Calculated properties

Formula, Case, Method, Remark, TS Si···H distance (bond cleavage) [Å], "abs(ν_imag) at the TS, rigid slab [cm^-1]", net Bader charge on the adsorbate in the activated complex [e], ΔE_ZPE‡ for the forward reaction [eV]
elementary step SiH₂I₂* → SiHI₂* + H* on NbSi₂(10-12) (Si termination) with CH₃O pre-adsorbed at 7.8 per nm², 1.53 nm² cell, rev-vdW-DF2, "the barrier may be too high, as the path starts above the reactants' lowest state; the surface itself rearranges; the layer rearranges into a higher form than its reference, and a lower one may exist; the barrier may be too low, as DFT didn't follow the whole path", 1.89, 503, -0.62, -0.13
dissociation of SiHCl₂* into SiCl₂* and H* on the Si-terminated HfSi(210) surface (lattice parameters b < c < a), -, rev-vdW-DF2, -, 2.00, 729, -0.77, -0.08
fragmentation of adsorbed SiH₃Cl into adsorbed SiH₂Cl and one hydrogen adatom on the Si-terminated (111) face of C54 TiSi₂ precovered with bromine at an areal density of 8.8 atoms/nm², 1.36 nm² cell, rev-vdW-DF2, "the layer has a lower arrangement that the search missed; the barrier may be too high, as the path starts above the reactants' lowest state; the surface itself rearranges; counts from the reactant's rearranged layer; the top may be too high, as its layer is in a higher form than the reactant's; the search may have missed a lower arrangement of the layer; may include a further rebuilding of the surface; the layer is metastable", 1.75, 379, -0.12, -0.09